CuTiBa2N (P4/mmm) by HSEsol → lowest optical phonon at the zone centre (negative if imaginary) -115.9 cm⁻¹
SrAlGaB2O7 (R3), -3% biaxial strain in the (0001) plane by HSE06 → lowest optical phonon at the zone centre (negative if imaginary) -41.56 cm⁻¹